We ran DFT-LDA on an atomically thin sheet of ScCl3 (scandium chloride) in #148 (number of layers: 4) and found that its ionization potential is 8.09 eV.

When In3Sc3Y2N8 in #35 is calculated with PET-OMAD-S (machine-learned potential), the volume is 12.5 Å³ per atom.